DFT results

Q: What does Boltzmann equation in the hybrid HSE06, with S's mass set to 79 give for Cd4OS3 (P-43m) (temperature: 300, grain: 20, mass of: S, mass: 79.0)?
A: The direction-averaged κ_L (20 nm grains, 300 K, HSE06 phonon BTE, one element's mass modified) is 1.66 W m-1 K-1.